First-principles data

MnAlSn (I4mm) was studied in PBEsol (remark: without LO-TO splitting), where its top optical phonon equals 368 cm-1.